At the DFT (PBEsol) level, YGaCO [R-3m] (-4.5% uniaxial strain along [1-100], other dimensions held) shows an E(ε) − E(0) of 28.52 meV atom⁻¹ and a stress along the uniaxial loading direction (positive for tension) of -15.64 GPa.
At the DFT (r2SCAN) level, K3GeSe3 [#12] ((010) biaxial strain, ε = -1.2%) shows an E(ε) − E(0) of 1.307 meV atom⁻¹ and an average in-plane normal stress (+ tensile, − compressive) of -0.562 GPa.
According to CHGNet 0.3.0 (machine-learned potential), alpha-PbO2-type SnO2 [Pbcn] (+2.4% biaxial strain in the (001) plane) has an E(ε) − E(0) of 8.137 meV atom⁻¹ and an average in-plane normal stress (+ tensile, − compressive) of 4.193 GPa.
At the r2SCAN+SOC level, AgAu2TeSe3I [#8] ([001] axis strained uniaxially by +1.5%) shows an E(ε) − E(0) of 0.145 meV atom⁻¹ and a stress along the uniaxial loading direction (positive for tension) of 0.117 GPa.
According to PET-OMat-S (machine-learned potential), antiperovskite Co4N (+2% strain along [111], no Poisson relaxation) has an E(ε) − E(0) of 3.983 meV atom⁻¹ and a stress along the uniaxial loading direction (positive for tension) of 6.114 GPa.
According to DFT (r2SCAN), Cu2ZnSiSe2Te2 [Fmm2] (+2% uniaxial strain along [001], other dimensions held) has an E(ε) − E(0) of 2.527 meV atom⁻¹ and a stress along the uniaxial loading direction (positive for tension) of 1.680 GPa.
According to GFN1-xTB (tight binding), ordered Si0.5Sn0.25Ge0.25 [#9] ([001] axis strained uniaxially by -2%) has an E(ε) − E(0) of 2.893 meV atom⁻¹ and a stress along the uniaxial loading direction (positive for tension) of -1.871 GPa.
At the DFT (r2SCAN) level, InAl3Sb2P2 [P3m1] (+1.5% uniaxial strain along [1-100], other dimensions held) shows an E(ε) − E(0) of 2.070 meV atom⁻¹ and a stress along the uniaxial loading direction (positive for tension) of 1.675 GPa.
At the rVV10 level, orthorhombic Sb2Se3 [#62] ((010) biaxial strain, ε_∥ = -3%, ε_⊥ = 0) (remark: doubtful) shows an E(ε) − E(0) of 10.69 meV atom⁻¹.
According to MACE-MPA-0 (machine-learned potential), ordered Sc0.5Ga0.5N [#166] ([11-20] axis strained uniaxially by +1.6%) has an E(ε) − E(0) of 1.962 meV atom⁻¹ and a stress along the uniaxial loading direction (positive for tension) of 3.633 GPa.
According to PET-OMAD-S (machine-learned potential), WPt2 [#71] ((001) biaxial strain, ε = +3%) has an E(ε) − E(0) of 45.34 meV atom⁻¹ and an average in-plane normal stress (+ tensile, − compressive) of 15.56 GPa.
According to rev-vdW-DF2, wurtzite InAs ([0001] axis strained uniaxially by -1.6%) has an E(ε) − E(0) of 2.082 meV atom⁻¹ and a stress along the uniaxial loading direction (positive for tension) of -1.391 GPa.
According to SevenNet-0 (machine-learned potential), tetragonal perovskite PbTiO3 ([100] axis strained uniaxially by -1.2%) has an E(ε) − E(0) of 0.676 meV atom⁻¹ and a stress along the uniaxial loading direction (positive for tension) of -1.246 GPa.
According to GFN1-xTB (tight binding), fluorite-type CoSi2 ((111) biaxial strain, ε = +2%) has an E(ε) − E(0) of 7.995 meV atom⁻¹ and an average in-plane normal stress (+ tensile, − compressive) of 4.575 GPa.
According to DFT (r2SCAN), CaPd2Sn [R-3m] (+4.5% uniaxial strain along [1-100]) (remark: doubtful) has an E(ε) − E(0) of 12.86 meV atom⁻¹.
According to SevenNet-l3i5 (machine-learned potential), Li2CdSiSe2STe [#8] ((001) biaxial strain, ε_∥ = +2.4%, ε_⊥ = 0) has an E(ε) − E(0) of 6.481 meV atom⁻¹ and an average in-plane normal stress (+ tensile, − compressive) of 1.633 GPa.